Calculated properties

Sr2Mg5Ag5 (Pmmm, orthorhombic) was studied in r2SCAN+rVV10, where its bulk modulus B equals 49 GPa.
A (111)-oriented surface of lanthanum zirconate (La2Zr2O7) (Fd-3m, cubic) was studied in r2SCAN+rVV10 (remark: may be polar), where its surface energy per unit area equals 1.68 J/m².